crystal  space group  system  theory  remark  result
pristine TiN(100)  -  reaction Si(nBu)(OH)3 → C4H11O3Si* + H* (by O-H scission, with the H going to the surface's N; Si(nBu)(OH)3 = butyltrihydroxysilane), 1.16 nm² surface unit cell  r²SCAN+rVV10  -  H-N distance of the bond formed in the reaction, in the product geometry 1.03 Å
oxygen vacancy (V_O) close to the interface between amorphous SiO₂ and amorphous InGaZnO₄ (model 2)  -  1.3 Å into the amorphous InGaZnO4 from interface 2, total charge +1, reaction: H in the O vacancy → the vacancy + H on a nearby anion  HISS + transition-state theory with a kT/h prefactor  one path at one site in one model; the products have a lower arrangement; not checked against measurements  log10 of the ZPE-corrected reverse rate constant in s⁻¹ at 125 °C 6.5; log10 of the ZPE-corrected reverse rate constant in s⁻¹ at 400 °C 9.3
cubic gallium phosphide  -  vanadium substitutional on gallium, neutral defect with 2 unpaired electrons, concentration 1 × 10²⁰ cm⁻³  PBEsol (partly with r²SCAN force constants) + T-matrix and Boltzmann transport  the same calculation in r2SCAN missed its lab check; leaves out scattering by the defect's spin or reorientation; from a small supercell, whose images affect the defect strongly  lattice thermal conductivity κ_L at room temperature in the mass-only approximation for defect scattering 87.3 W/m-K; κ_lat at room temperature with the defect modeled as a pure force-constant perturbation 60.1 W/m-K
hydrogen-passivated (2×1) reconstruction of the germanium (001) surface, outside the reaction site  -  reaction SiH2* → Si* + H2(g) (elimination from an adsorbed fragment; the group's H leaves with one of its own H atoms) bridging neighbouring atoms of two dimers in one row (Ge and Ge), surface cell area 2.56 nm²  ωB97M-V//r²SCAN+rVV10  not checked against measurements  reaction energy with products at infinite separation 1.38 eV; ΔE_rxn (adsorbed products, before desorption) 1.35 eV; ΔE_des of the gaseous product 0.03 eV
Cu  Fm-3m  step along [011] on the (100) surface, unreconstructed, one layer high, from the vicinal (5 -1 1) surface with terraces 6.3 Å wide  DFT-PBEsol  rough, as it depends on the slab's thickness; such dipoles came out smaller than the few measured ones  step dipole moment per repeat unit (positive when it reduces the work function) 0.030 D
Sb on Sn's site in free-standing monolayer SnS (puckered)  -  -  dielectric-dependent range-separated hybrid r²SCAN  -  ground-state charge for electron chemical potential at midgap 1 e; most positive stable charge state 1 e; minimum stable charge state -1 e
diamond cubic silicon  Fd3̄m, no. 227  carbon-vacancy complex (C_Si–Va_Si), charge +1, spin 1/2, about C3v symmetry, nucleus: Si with 4 Si at 2.35 to 2.38 Å, 3.4 Å from the atom with the most spin, mean of 3 alike  hybrid DFT (HSE06)  sensitive to the k-mesh; the isotropic part lacks core polarization  isotropic hyperfine constant a(²⁹Si) -32.7 MHz; ²⁹Si anisotropic HFCC A_aniso (A∥ = A_iso + 2A_aniso) -7.03 MHz
pristine, atomically flat Ir(322) surface of fcc Ir  -  smallest surface unit cell  DFT (r2SCAN)  -  percentage change in the first interlayer spacing on relaxation -10.5 %
reactant complex of the gas-phase addition Nb((CH3)3CN)(N(CH3)2)3 + HCl → Nb((CH3)3CNH)(N(CH3)2)3Cl  -  in the singlet electronic state  ωB97X-D3(BJ)  -  ΔS with respect to the free reactants at 298 K and 1 bar -123.2 J/(mol K); Hirshfeld fragment charge (first reactant) 0.11 e
substitutional Al at a lattice site 2.2 Å below the stepped Rh(211) surface  -  -  RPBE on rescaled rev-vdW-DF2 geometries  the same calculation in rev-vdW-DF2 missed its lab check on pure metals  substitution energy of Al for Rh relative to bulk Al and bulk Rh -2.13 eV; segregation energy ΔE_seg referenced to a like site 4.5 Å beneath the surface (negative values favour this site) -0.45 eV
hydroxylated (1̄11) face of monoclinic-phase HfO₂ bearing 2.3 terminal and 2.3 bridging OH groups per square nanometer  -  intact adsorbed SiCl4, coverage 0.76 × 10¹⁴ cm⁻²  r²SCAN on r²SCAN+rVV10 geometries  at best metastable, as a reacted form is lower  adsorbate-induced vacuum level shift relative to the adsorbate-free surface 0.51 eV
the gas-phase dissociation GeH3(CF3) → GeH3 + CF3  -  -  B2GP-PLYP-D3(BJ)//ωB97X-D3(BJ)  not checked against measurements  bond dissociation energy (BDE) at 0 K 3.24 eV
amorphous 1:1:4 indium-gallium-zinc oxide  -  Zn atom (neighbours O at 1.99, 2.00, 2.07 and 2.16 Å; H at 1.87 Å; nearest metal Zn at 2.99 Å; 1.87 Å from the defect) at an O vacancy holding two H (charge +1; as two H on metals; the missing O was bonded to 2 In and 2 Zn; nearest metals Zn at 2.0 Å, In at 2.0 Å, Zn at 2.2 Å, In at 2.9 Å and Ga at 3.0 Å)  LAK on r²SCAN geometries  a learned potential made the glass; the structure isn't a minimum in HSE06; this form is never the stable one in HSE06  integrated s spin density within the atom's PAW sphere -0.004 electrons; p-orbital spin population in the atom's PAW sphere 0.008 electrons; net spin of d character in the atom's projector augmented-wave sphere 0.035 electrons
monoclinic ZrO₂(1̄11), hydroxylated (4.5 bridging OH per nm²)  -  reaction O-H* + Ru(PhEt)(Et-chd) → O-Ru(PhEt)(Et-chd·H)* (Ru(PhEt)(Et-chd) = (1-ethyl-1,4-cyclohexadiene)(ethylbenzene)ruthenium), 1.33 nm² surface unit cell  rev-vdW-DF2//r²SCAN+rVV10  r2SCAN+rVV10 missed its lab check on barriers; a lower path may exist  activation energy E_a referenced to the adsorbed state 1.29 eV; E_TS − E(separated reactants) 0.41 eV
ThCr2Si2-type Co₂ScSi₂  -  -  RPBE  not checked against measurements  areal ballistic conductance for transport normal to the (001) plane 0.623 ×10¹⁵ S/m²; areal ballistic conductance for transport normal to the (100) plane 0.459 ×10¹⁵ S/m²; areal ballistic conductance for transport normal to the (110) plane 0.444 ×10¹⁵ S/m²; areal ballistic conductance for transport normal to the (101) plane 0.483 ×10¹⁵ S/m²; areal ballistic conductance for transport normal to the (111) plane 0.469 ×10¹⁵ S/m²; ballistic conductance per area, mean over all planes 0.518 ×10¹⁵ S/m²
amorphous oxide of In and Zn in the atomic ratio 2:1  -  In atom (bonded to 5 O at 2.10 to 2.23 Å), undefected host, quenched structure no. 2  r²SCAN with semicore states  such values missed their lab check, which had only other elements; a learned potential made the glass  ¹¹⁵In NQCC (C_Q) 233 MHz